DFT results

Within DFT (r2SCAN), P bound to the Ni vacancy in NiAl (nickel monoaluminide) [Pm-3m, No. 221] (P coordinated by 8 Al and 6 Ni) (remark: not checked against measurements) is found to have an Eb of interstitial P to the vacancy (no ZPE, Eb > 0 for attraction) of 3.16 eV and a ZPE-corrected binding energy of interstitial phosphorus to the vacancy (positive for attraction) of 3.19 eV.

polar orthorhombic (Pca21) Hf0.5Zr0.5O2 with Ca on 3.12% of the cation sites and compensating vacancies on 1.56% of the O sites (ε = -3% (biaxial), (001) film, Zr16Hf15CaO63 SQS supercell, uniform P reversal, oxygen moving across the cation planes via a Pbcm structure) was studied in DFT (r2SCAN) (remark: not checked against measurements), where its polarization switching barrier equals 122.6 meV per formula unit, its energy difference between the reversed and initial states at fixed dopant positions equals 1.0 meV per formula unit and its ½ΔP on switching, c-axis component equals 65.0 μC/cm².